Computed values

- La in place of Hf at the 180° domain wall on (010) in polar orthorhombic (Pca21) Hf0.5Zr0.5O2, with the tetragonal pattern reversed and the polar layers in register, which is locally Pbca, cations ordered in planes that alternate along c, charge -1, defect at (0, 0, 0) of the non-polar parent's cell, one defect per 53 Å² of wall: r2SCAN+rVV10 (remark: not checked against measurements; uncorrected for its images' field, which can attract the wall) binding energy to the wall (positive if they attract) 0.078 eV, size of its energy difference between the two domains 0.000 eV
- V_O at the 180° (010) DW in polar o-phase Hf0.5Zr0.5O2 (Pca2_1), with the tetragonal pattern kept and the polar layers in register, cations ordered in planes that alternate along c, charge 0, defect at (0.25, 0.25, 0.25) of the non-polar parent's cell, 4-fold O site, one defect per 53 Å² of wall: PBEsol on r2SCAN+rVV10 geometries (remark: not checked against measurements) binding energy to the wall (positive if they attract) -0.003 eV, size of its energy difference between the two domains 0.030 eV
- In_Ga at the 180° (10-10) domain wall in wurtzite GaN, the zigzag inversion boundary IDB*, charge 0, one defect per 99 Å² of wall: HSE06 on r2SCAN+rVV10 geometries (remark: not checked against measurements) binding energy to the wall (positive if they attract) 0.007 eV, size of its energy difference between the two domains 0.000 eV
- Sc_Ga–V_N pair at the 180° domain wall lying in the (21-30) plane of wurtzite GaN, an IDB* with a kink every 2½ cells, whose step moves those kinks, charge +1, defect at (0.333, 0.667, 0) and (-0.333, 0.333, 0) of the non-polar parent's cell, one defect per 87 Å² of wall: LDA on r2SCAN+rVV10 geometries (remark: not checked against measurements; uncorrected for its images' field, which can attract the wall) binding energy to the wall (positive if they attract) 0.486 eV, size of its energy difference between the two domains 0.000 eV
- (Sc_Al)₂ complex at the 180° domain wall lying in the (21-30) plane of wurtzite AlN, an IDB* with a kink every 2½ cells, whose step moves those kinks, charge 0, defect at (0.333, 0.667, 0) and (-0.667, -0.333, 0) of the non-polar parent's cell, one defect per 123 Å² of wall: r2SCAN+rVV10 (remark: not checked against measurements) binding energy to the wall (positive if they attract) 0.055 eV, size of its energy difference between the two domains 0.000 eV
- N-site O impurity paired with one Al vacancy at the (21-30) wall between 180° domains in wurtzite AlN, an IDB* with a kink every 2½ cells, whose step moves those kinks, charge -2, defect at (0.333, 0.667, 0) and (-0.333, 0.333, 0) of the non-polar parent's cell, one defect per 82 Å² of wall: LDA on r2SCAN+rVV10 geometries (remark: not checked against measurements; uncorrected for its images' field, which can attract the wall) binding energy to the wall (positive if they attract) 0.589 eV, size of its energy difference between the two domains 0.000 eV
- Zr_Hf at the head-to-tail 90° (011) DW in o-HfO2 (Pca21), a twin that exchanges b and c, by the operation (a,c,b), charge 0, defect at (0.5, 0.5, 0) of the non-polar parent's cell, one defect per 74 Å² of wall: r2SCAN+rVV10 (remark: not checked against measurements) binding energy to the wall (positive if they attract) 0.055 eV, size of its energy difference between the two domains 0.001 eV
- wurtzite AlN, 180° DW, (10-10) wall plane, V_N at the wall, the zigzag inversion boundary IDB*, at +4% biaxial strain across the polar axis, charge +1, one defect per 94 Å² of wall: r2SCAN on r2SCAN+rVV10 geometries (remark: not checked against measurements; uncorrected for its images' field, which can attract the wall) binding energy to the wall (positive if they attract) 0.156 eV, size of its energy difference between the two domains 0.000 eV
- La in place of Zr paired with a vacancy of O at the 180° domain wall on (010) in polar orthorhombic (Pca21) ZrO2, with the tetragonal pattern reversed and the polar layers in register, which is locally Pbca, charge +1, defect at (0, 0, 0) and (0.25, -0.25, 0.25) of the non-polar parent's cell, 3-fold O site, one defect per 54 Å² of wall: HSE06 on r2SCAN+rVV10 geometries (remark: not checked against measurements; the defect's form is only metastable; uncorrected for its images' field, which can attract the wall) binding energy to the wall (positive if they attract) 0.063 eV, size of its energy difference between the two domains 0.003 eV
- wurtzite GaN, 180° DW, (10-10) wall plane, V_N at the wall, the zigzag inversion boundary IDB*, charge +3, one defect per 99 Å² of wall: r2SCAN on r2SCAN+rVV10 geometries (remark: not checked against measurements; uncorrected for its images' field, which can attract the wall) binding energy to the wall (positive if they attract) 0.459 eV, size of its energy difference between the two domains 0.000 eV
- vacancy of O at the head-to-tail 90° domain wall on (011) in polar orthorhombic (Pca21) HfO2, a twin that exchanges b and c, by the operation (a,c,b), charge +2, defect at (0.25, 0.75, 0.75) of the non-polar parent's cell, 3-fold O site, one defect per 74 Å² of wall: PBEsol on r2SCAN+rVV10 geometries (remark: not checked against measurements; the periodic cell distorts the wall's potential step; a lower state, in which the wall leaves or distant rows reverse, isn't counted; the wall slides freely from some places; uncorrected for its images' field, which can attract the wall) binding energy to the wall (positive if they attract) 0.801 eV
- C_N at the 180° (21-30) domain wall in wurtzite AlN, an IDB* with a kink every 2½ cells, whose step moves those kinks, at -2% biaxial strain across the polar axis, charge -1, one defect per 81 Å² of wall: r2SCAN+rVV10 (remark: not checked against measurements; uncorrected for its images' field, which can attract the wall) binding energy to the wall (positive if they attract) 0.015 eV, size of its energy difference between the two domains 0.000 eV